Computed values

Within LDA, SrRu₂GeAs (I4mm) is found to have a DOS within ~0.4 eV of EF of 0.483 states/eV per atom.
TaRhAuMn (I4̄m2) (constrained to the TaRhNiMn lattice) was studied in optB88-vdW, where its DOS within ~0.4 eV of EF equals 0.672 states/eV per atom and its largest local spin magnetic moment μ_spin equals 2.328 μ_B.
SrZn₂GeSi (Fmm2) was studied in HSE06, where its DOS within ~0.4 eV of EF equals 0.156 states/eV per atom.
Ti3GaN4 (Pm-3m) was studied in PBEsol, where its DOS within ~0.4 eV of EF equals 0.443 states/eV per atom, its Voigt–Reuss–Hill shear modulus equals 139.3 GPa, its VRH-averaged elastic modulus E equals 356.1 GPa, its highest Γ-point phonon frequency of the simulation cell equals 543.7 cm-1, its ΔE_mix vs. Fm3̄m GaN and Fm3̄m TiN equals 125.8 meV per atom and its Voigt-Reuss-Hill Poisson ratio ν_VRH equals 0.278.